Calculated properties

Task: estimate the DFT-PBEsol result for epsilon-dititanium nitride in P4_2/mnm, No. 136 ((110) in-plane biaxial strain of -1.2%).
Answer: density of states within about 0.2 eV of the Fermi level 0.466 states/eV per atom, energy relative to the unstrained cell 5.712 meV/atom and mean in-plane stress, positive in tension -6.353 GPa

Q: What does PET-OMat-S (machine-learned potential) give for Sc3Ir2Zn in P4/mmm, No. 123?
A: The shear modulus (Hill average) is 53.18 GPa, the Young's modulus (Hill average) is 139.3 GPa, the elastic constant C11 is 161.2 GPa, the elastic constant C12 is 121.9 GPa, the elastic constant C13 is 86.77 GPa and the elastic constant C33 is 184.5 GPa.

Q: What does evGW@r2SCAN give for Na2La2SbCl5 in I4/mmm, No. 139 (under 1 GPa)?
A: The calculated smallest direct gap is 0.230 eV.

Task: estimate the HSE06+D3(BJ) result for Pt2PdSe6 in P-31m, No. 162 ([11-20]–[1-100] shear strain: +1.5%).
Answer: density of states within about 0.2 eV of the Fermi level 0.174 states/eV per atom, energy relative to the unstrained cell 0.975 meV/atom and shear stress 1.089 GPa